{"compound": "w-aluminum nitride", "system": "interstitial magnesium (Mg_i), uncharged", "method": "GGA-PBEsol", "minimum principal value of the onsite force-constant tensor Φ_ii of the magnesium atom [eV/Å²]": 12.0, "middle eigenvalue of the on-site force-constant matrix of Mg [eV/Å²]": 12.8, "on-site force constant of Mg along the stiffest direction [eV/Å²]": 18.1}